Simulation summary

At the r²SCAN level, GaPTa in P-62m, hexagonal shows a density of electronic states g(E) within roughly 0.4 eV on either side of the Fermi level of 0.449 states/eV per atom.
According to GGA-PBE, the (11-20) surface of Be3ZnS2Te2 in R3m (7.7 Å film) has an ionization potential of 5.52 eV.
According to r²SCAN, AgCa in Cmcm, orthorhombic has a density of electronic states g(E) within roughly 0.2 eV on either side of the Fermi level of 0.557 states/eV per atom and a mean magnitude of the group velocity on the Fermi surface of 5.652 10⁵ m/s.
At the HSE06@PBE level, Cd at the Mg position in a sheet of H2MgO2 (1 in every 7 substituted) shows an ionization potential of 5.63 eV.
According to GGA-PBEsol, a neutral O vacancy (site 3 of 3) in GeO8Si3 in Cmmm, orthorhombic (relative to the pure elements, supercell of 24 atoms) has a defect formation energy of 4.86 eV.
According to PET-OMat-S (machine-learned potential), the (010) surface of Ge5SSe2Te2 in Cm (8.0 Å film) has a surface formation energy of 0.21 J/m^2.
At the GGA-PBE level, Al substituting for Zn (site 2 of 2) in MgCd3Zn2S6 in P3m1 (1 in 6) shows a lattice constant a of 4.062 angstrom, a length of lattice vector c of 20.01 angstrom, a mean distance between the dopant and its 4 nearest neighbours of 2.337 angstrom and a change in cell volume per atom of 1.151 %.
According to GGA-PBEsol, a neutral P vacancy in In4NP3 in P-43m, cubic (supercell of 32 atoms) has a density of electronic states g(E) within roughly 0.4 eV on either side of the Fermi level of 0.140 states/eV per atom.